PBEsol + Landauer transport gives the bcc Mo(110) / 28.3 O atoms per nm² / bcc W(110) junction (bottom-up, ≤ 0.3% lattice strain, aligned close-packed directions) (remark: the same calculation in r2SCAN missed its lab check on sharp joins of pure metals; an idealized interface; its magnetic state is unsure) a specific resistance of 14.8 fΩ m², a mean electron reflection probability (incident from the lower Mo) of 94.7 %, a mean electron reflection probability (incident from the upper W) of 92.9 % and a Landauer conductance per area of 0.06340 ×10¹⁵ S/m².